Computed values

With r²SCAN, we obtain for WVN [P2/m] an average of the 3 shortest interatomic distances from the V site of 2.036 Å.

With LAK, we obtain for LiZrPtGa [F-43m] (under biaxial strain of +4.5% in the (001) plane, other dimensions fixed) a strain energy per atom of 50.66 meV atom⁻¹ and a half-trace of the in-plane stress tensor (compression negative) of 10.14 GPa.

With r²SCAN, we obtain for LiBaSeH [P4/nmm] (remark: without LO-TO splitting) a maximum zone-center phonon frequency (no LO-TO splitting) of 661 cm-1.

With MACE-MPA-0 (machine-learned potential), we obtain for Ba3OS2 [P-3m1] (+2.4% strain along [1-100], no Poisson relaxation) a strain energy per atom of 3.137 meV atom⁻¹ and a uniaxial stress (+ tensile, − compressive) of 1.370 GPa.